* D019 Co$_{3}$Pt: r²SCAN N_3d(E$_{F}$) of Co in states/(eV·Co atom) 0.47, N_5d(E$_{F}$) of Pt in states/(eV·Pt atom) 0.16